First-principles data

At the HSE06 on r²SCAN geometries level, N interstitial at an a-type TED in hexagonal SiC (P6$_3$mc) (4H, Burgers vector b = 1/3⟨11-20⟩, dislocation line ∥ [0001], (1-100) glide plane, most stable core found, one defect every 10.1 Å along the dislocation) (remark: not checked against measurements) shows a most stable charge state (at the core, Fermi level at mid-gap) of 0.00 e, a most stable charge state (in the bulk, Fermi level at mid-gap) of 0.00 e, a transition level above the bulk valence band (0/-1, at the core) of 1.78 eV, a transition level above the bulk valence band (+3/+1, in the bulk) of 0.56 eV, a transition level above the bulk valence band (+1/0, in the bulk) of 0.92 eV and a transition level above the bulk valence band (0/-1, in the bulk) of 2.06 eV.

According to HSE06 on r²SCAN geometries, Au_Ga substitutional defect at a 90° Shockley partial with As core in cubic GaAs (F-43m) (Burgers vector 1/6⟨112⟩, line along ⟨110⟩, glide plane (111), core structure: glide set, with the double-period reconstruction, one defect per 16.0 Å of line) (remark: not checked against measurements) has a most stable charge state (at the core, Fermi level at mid-gap) of -2 e, a most stable charge state (in the bulk, Fermi level at mid-gap) of -1 e, a transition level above the bulk valence band (+1/0, in the bulk) of 0.02 eV, a transition level above the bulk valence band (0/-1, in the bulk) of 0.36 eV and a transition level above the bulk valence band (-1/-2, in the bulk) of 0.70 eV.

At the PBEsol on r²SCAN geometries level, interstitial Y in amorphous BN with sp²-hybridized bonding (Fermi energy at midgap) (remark: not checked against measurements; the glass is a bond-switching model) shows a most stable charge state of 1 e.